First-principles data

1. RbBi5Te8 (C2/m): r2SCAN+rVV10 net spin moment 0.00 μB/atom
2. Ca2TiO4 (P21/c): r2SCAN ΔEf -3.36 eV atom⁻¹
3. K2UZrO6 (Fm-3m): LDA, of the electrons alone, at long wavelengths refractive index n 2.237, birefringence magnitude 0.000
4. LuInF6 (Fm-3m), gap: HSE06, wavelength: 300, thickness: 500: r2SCAN with independent particles and HSE06's gap, where absorption reaches 1 per μm (remark: by direct transitions alone, 0.21 eV above the indirect gap) E(α = 1 μm⁻¹) 8.16 eV
5. Al3Ni2Li (No. 164): PBEsol square-wire resistivity ρ (w = 8 nm, T = 300 K) 20.5 μΩ-cm, phonon-limited resistivity–density product at 300 K 38.9 μΩ cm g/cm³
6. TiTl2O3 (No. 2): r2SCAN+rVV10 calculated density 7.68 g cm⁻³, E_compound − E_competing phases 31 meV atom⁻¹, cohesive energy (E_coh) 5.09 eV atom⁻¹
7. PtLi2Se3 (No. 12): r2SCAN+rVV10 calculated density 6.53 g cm⁻³, E_compound − E_competing phases 89 meV atom⁻¹, cohesive energy (E_coh) 3.75 eV atom⁻¹
8. half-Heusler BiPdZr: PBEsol calculated density 10.03 g cm⁻³, density of states at the Fermi level 0.74 per eV per atom